DFT results

crystal  space group  case  expt.  method  remark  result
tetragonal NNbTa  P4/nmm  (110) biaxial strain, ε$_{∥}$ = +2%, ε$_{⊥}$ = 0  -  PBEsol  -  density of states within about 0.2 eV of the Fermi level 0.608 states/eV per atom; energy relative to the unstrained cell 18.81 meV/atom; mean in-plane stress, positive in tension 11.23 GPa
cubic AgCoFePb  F$\bar{4}$3m  pressure: 12 GPa  -  EAM (force field)  -  volume 15.6 Å³/atom
zeta-Mn$_{2}$N  -  -1.2% uniaxial deformation along [001]  unstrained Mn2N (phase not stated): density 6.572 g/cm³ (X-ray density)  PBE  -  lattice constant a 4.402 Å; lattice constant b 5.560 Å; lattice constant c 4.759 Å; density 7.066 g/cm³; mean distance to the nearest neighbour 1.920 Å; shortest distance from Mn to its first shell of neighbours 1.920 Å
rhombohedral PbSe$_{2}$Sn  R$\bar{3}$m  -  -  PBE  -  volume 28.9 Å³/atom
trigonal Pb$_{3}$SeTe$_{2}$  P$\bar{3}$m1  in the unit cell of Sn$_{3}$SeTe$_{2}$  -  r2SCAN  -  calculated band gap 0.70 eV
MoSi2-type Ni$_{2}$Ta  -  -  -  PBEsol  -  density of states within about 0.2 eV of the Fermi level 0.441 states/eV per atom; mean Fermi velocity 4.172 10⁵ m/s
rhombohedral Cd$_{2}$Mg$_{2}$O$_{7}$Zn$_{3}$  R3m  under biaxial strain of +1.2% in the (0001) plane  -  SevenNet-0 (machine-learned potential)  -  volume 13.8 Å³/atom
WS2  -  sheet  -  PET-OMat-S (machine-learned potential)  without LO-TO splitting  highest zone-center phonon frequency 425 cm-1
TiSnPt2S8  C2/m  +3.6% biaxial strain in the (001) plane  -  GFN1-xTB (tight binding)  doubtful: it relaxed to a cell whose proportions differ from the given one's by over 8%  mean electron effective mass 1.12 m_e
Cu2CdTiTe4  I-42m  -  -  r2SCAN+rVV10  -  calculated smallest direct gap 0.633 eV
monoclinic GeO$_{6}$Si$_{2}$  C2  under biaxial strain of -0.8% in the (100) plane  -  PBEsol  -  volume 12.9 Å³/atom
orthorhombic MoSi$_{6}$W$_{2}$  C222  under biaxial strain of +2% in the (001) plane  -  HSE06  -  calculated band gap 0.31 eV